rhombohedral RbGdSe₂ in R3̄m, #166 (T = 300 K) was studied in r2SCAN+rVV10, where its frequency at 50% cumulative lattice thermal conductivity equals 53 cm^-1 and its frequency at 90% cumulative lattice thermal conductivity equals 106 cm^-1.

Within r2SCAN+rVV10, Sr2GaAlSe5 in Cmc21 (at 300 K) is found to have a frequency at 50% cumulative lattice thermal conductivity of 44 cm^-1 and a frequency at 90% cumulative lattice thermal conductivity of 131 cm^-1.

Within r2SCAN+rVV10, Sc2S3-type Lu₂Se₃ (T = 600 K) is found to have a frequency at 50% cumulative lattice thermal conductivity of 34 cm^-1 and a frequency at 90% cumulative lattice thermal conductivity of 74 cm^-1.

triclinic Na₃LiWO₅ in P1̄, #2 (T = 300 K) was studied in r²SCAN, where its frequency at 50% cumulative lattice thermal conductivity equals 52 cm^-1 and its frequency at 90% cumulative lattice thermal conductivity equals 215 cm^-1.

orthorhombic Cu₃ScO₆ in Cmmm, #65 (T = 300 K) was studied in r²SCAN, where its frequency at 50% cumulative lattice thermal conductivity equals 62 cm^-1 and its frequency at 90% cumulative lattice thermal conductivity equals 212 cm^-1.

Within r²SCAN, monoclinic NbP₂O₇ in P2₁, #4 (T = 300 K) is found to have a frequency at 50% cumulative lattice thermal conductivity of 59 cm^-1 and a frequency at 90% cumulative lattice thermal conductivity of 202 cm^-1.

Within r²SCAN, tetragonal PdSO₄ in P4₂/m, #84 (T = 600 K) is found to have a frequency at 50% cumulative lattice thermal conductivity of 69 cm^-1 and a frequency at 90% cumulative lattice thermal conductivity of 167 cm^-1.

Within r²SCAN, tetragonal Mg₃₀CdZnO₃₂ in P4/mmm, #123 (T = 600 K) is found to have a frequency at 50% cumulative lattice thermal conductivity of 67 cm^-1 and a frequency at 90% cumulative lattice thermal conductivity of 299 cm^-1.

Within r2SCAN+rVV10, orthorhombic SrGeSe₂ in Pmc2₁, #26 (T = 300 K) is found to have a frequency at 50% cumulative lattice thermal conductivity of 51 cm^-1 and a frequency at 90% cumulative lattice thermal conductivity of 120 cm^-1.

Sr2Ca3Sb4 in P21/c (at 300 K) was studied in r2SCAN+rVV10, where its frequency at 50% cumulative lattice thermal conductivity equals 32 cm^-1 and its frequency at 90% cumulative lattice thermal conductivity equals 91 cm^-1.

Ag2Mn2AlS6 in C2/m (at 300 K) was studied in r²SCAN, where its frequency at 50% cumulative lattice thermal conductivity equals 126 cm^-1 and its frequency at 90% cumulative lattice thermal conductivity equals 251 cm^-1.

Within r2SCAN+rVV10, α-TiNI in Pmmn (at 300 K) is found to have a frequency at 50% cumulative lattice thermal conductivity of 56 cm^-1 and a frequency at 90% cumulative lattice thermal conductivity of 412 cm^-1.

Within r²SCAN, wurtzite-kesterite Cu₂ZnSiS₄ (T = 300 K) is found to have a frequency at 50% cumulative lattice thermal conductivity of 42 cm^-1 and a frequency at 90% cumulative lattice thermal conductivity of 62 cm^-1.

Within r²SCAN, orthorhombic Ca₂PN₃ in Cmce, #64 (T = 600 K) is found to have a frequency at 50% cumulative lattice thermal conductivity of 103 cm^-1 and a frequency at 90% cumulative lattice thermal conductivity of 418 cm^-1.

Within r²SCAN, rhombohedral Zn₃ScAlO₆ in R3m, #160 (T = 300 K) is found to have a frequency at 50% cumulative lattice thermal conductivity of 80 cm^-1 and a frequency at 90% cumulative lattice thermal conductivity of 248 cm^-1.

Within r2SCAN+U, monoclinic Y₂NiMnO₆ in P2₁/c, #14 (T = 600 K) is found to have a frequency at 50% cumulative lattice thermal conductivity of 74 cm^-1 and a frequency at 90% cumulative lattice thermal conductivity of 226 cm^-1.

monoclinic AgMgNiF₆ in C2/c, #15 (T = 300 K) was studied in r2SCAN+U, where its frequency at 50% cumulative lattice thermal conductivity equals 63 cm^-1 and its frequency at 90% cumulative lattice thermal conductivity equals 169 cm^-1.

Within r2SCAN+rVV10, PuBr3-type DyCl₃ (T = 600 K) is found to have a frequency at 50% cumulative lattice thermal conductivity of 45 cm^-1 and a frequency at 90% cumulative lattice thermal conductivity of 128 cm^-1.

Within r²SCAN, monoclinic CaCuGeO₄·H₂O in P2₁/c, #14 (T = 300 K) is found to have a frequency at 50% cumulative lattice thermal conductivity of 63 cm^-1 and a frequency at 90% cumulative lattice thermal conductivity of 152 cm^-1.

Within r2SCAN+U, tetragonal MgMn₂O₄ in I4₁/amd, #141 (T = 300 K) is found to have a frequency at 50% cumulative lattice thermal conductivity of 83 cm^-1 and a frequency at 90% cumulative lattice thermal conductivity of 232 cm^-1.

Within r²SCAN, monoclinic MgSiAsP in Cc, #9 (T = 300 K) is found to have a frequency at 50% cumulative lattice thermal conductivity of 51 cm^-1 and a frequency at 90% cumulative lattice thermal conductivity of 132 cm^-1.

Within r²SCAN, cubic Li₃AlN₂ in Ia3̄, #206 (T = 600 K) is found to have a frequency at 50% cumulative lattice thermal conductivity of 119 cm^-1 and a frequency at 90% cumulative lattice thermal conductivity of 355 cm^-1.

trigonal Ca₅Ta₄O₁₅ in P3̄c1, #165 (T = 600 K) was studied in r²SCAN, where its frequency at 50% cumulative lattice thermal conductivity equals 54 cm^-1 and its frequency at 90% cumulative lattice thermal conductivity equals 245 cm^-1.

Within r²SCAN, orthorhombic KP₄N₇ in Pnma, #62 (T = 600 K) is found to have a frequency at 50% cumulative lattice thermal conductivity of 128 cm^-1 and a frequency at 90% cumulative lattice thermal conductivity of 449 cm^-1.

orthorhombic LaAlO₃ in Imma, #74 (T = 300 K) was studied in r²SCAN, where its frequency at 50% cumulative lattice thermal conductivity equals 197 cm^-1 and its frequency at 90% cumulative lattice thermal conductivity equals 466 cm^-1.

monoclinic Sr₂Cu₂ZrS₅ in C2/m, #12 (T = 300 K) was studied in r²SCAN, where its frequency at 50% cumulative lattice thermal conductivity equals 54 cm^-1 and its frequency at 90% cumulative lattice thermal conductivity equals 135 cm^-1.

monoclinic Mn₅SnO₁₂ in C2/m, #12 (T = 300 K) was studied in r2SCAN+U+rVV10, where its frequency at 50% cumulative lattice thermal conductivity equals 151 cm^-1 and its frequency at 90% cumulative lattice thermal conductivity equals 303 cm^-1.

La(CN2)Br in P21/m (at 300 K) was studied in r²SCAN, where its frequency at 50% cumulative lattice thermal conductivity equals 65 cm^-1 and its frequency at 90% cumulative lattice thermal conductivity equals 141 cm^-1.

CaMn₂O₄ marokite (T = 300 K) was studied in r2SCAN+U, where its frequency at 50% cumulative lattice thermal conductivity equals 80 cm^-1 and its frequency at 90% cumulative lattice thermal conductivity equals 362 cm^-1.

calcium-ferrite-type CaCr₂O₄ (T = 600 K) was studied in r2SCAN+U, where its frequency at 50% cumulative lattice thermal conductivity equals 118 cm^-1 and its frequency at 90% cumulative lattice thermal conductivity equals 270 cm^-1.

LiNbO3-type ZnGeO3 in R3c (at 300 K) was studied in r²SCAN, where its frequency at 50% cumulative lattice thermal conductivity equals 77 cm^-1 and its frequency at 90% cumulative lattice thermal conductivity equals 239 cm^-1.

Cu2MgSiSe4 in Pmn21 (at 300 K) was studied in r²SCAN, where its frequency at 50% cumulative lattice thermal conductivity equals 30 cm^-1 and its frequency at 90% cumulative lattice thermal conductivity equals 66 cm^-1.